First-principles data

We ran harmonic transition-state theory on rev-vdW-DF2 on the reaction Ru(acac)* → Ru(CH3C(O)CHC(CH2)O)* + H* on Ru(10-11) (acac: acetylacetonate) (remark: this method missed its lab check on barriers) and found that its base-10 logarithm of the per-site reverse rate constant in s⁻¹ at 300 °C and unit coverages is 6.8.